First-principles data

HSE run on cubic ordered In0.25Al0.75Sb (P-43m), antimony-on-indium antisite defect (remark: further charges may be stable) finished: (2+/1+) CTL above the VBM = 0.58 eV, (2+/1+) CTL below the CBM = 0.93 eV, (1+/0) CTL above the VBM = 0.95 eV, (1+/0) CTL below the CBM = 0.56 eV
HSE run on trigonal BaSb2O6 (10-10) (P-31m), terminated by a half layer of BaO2 over Sb, from the bulk band edges finished: CBM depth below vacuum = 2.92 eV
r²SCAN with HSE06 band edges run on epsilon-Bi2O3, nitrogen at the oxygen position, Wyckoff position 8e (0.13, 0.06, 0.83), at the chemical potential limit most favorable to the defect finished: defect formation energy ΔH_D,q (q = +3, E_F = E_V) = -0.83 eV, defect formation energy ΔH_D,q (q = +2, E_F = E_V) = 0.45 eV, defect formation energy ΔH_D,q (q = 0, E_F = E_V) = 3.39 eV, defect formation energy ΔH_D,q (q = -1, E_F = E_V) = 4.64 eV
r²SCAN with HSE06 band edges run on monoclinic Zn3Se2S (Cc), fluorine at the selenium position, 4a site at x = 0.38, y = 0.25, z = 0.63, growth conditions giving the lowest defect formation energy finished: defect formation energy ΔH_D,q (q = +1, E_F = E_V) = -0.23 eV, defect formation energy ΔH_D,q (q = 0, E_F = E_V) = 2.25 eV, defect formation energy ΔH_D,q (q = -1, E_F = E_V) = 3.95 eV
r²SCAN with HSE06 band edges run on rhombohedral Al4C3, vacant aluminum site, on the 6c site with fractional coordinates (0, 0, 0.29) finished: number of unpaired electrons (q = -2) = 1, number of unpaired electrons (q = -3) = 0.00
r²SCAN run on tetragonal Ta2Si (I4/mcm), dilute Sb impurity (remark: it replaces Si) finished: enthalpy of dissolution per solute atom at saturation = 1.89 eV, ΔV = 9.8 Å³ per solute atom
r²SCAN run on LuAgAu3 (I4/m), random alloy finished: formation enthalpy = -0.55 eV/atom
PBE0 run on HfSiO4 (I41/amd), N on O's site next to a vacancy of O (remark: the host may rearrange around N_O–v_O(+6); N_O–v_O(+6) may not be converged) finished: (6+/3+) CTL above the VBM = 0.91 eV